Simulation summary

| Compound | System | Functional | Remark | ¹⁷O NMR quadrupolar coupling parameter C_Q [MHz] |
|---|---|---|---|---|
| amorphous InGaZnO₄ cooled from the melt at 270 K/ps | O atom (bonded to 2 In and 2 Ga; 3.92 Å from the defect) at an O vacancy (charge 0; the missing O was bonded to 1 In, 2 Ga and 1 Zn; nearest metals In at 1.2 Å, Ga at 1.7 Å, Ga at 2.3 Å, Zn at 2.6 Å and In at 3.6 Å) | HSE06 on r²SCAN geometries | such values missed their lab check; a learned potential made the glass | -1.81 |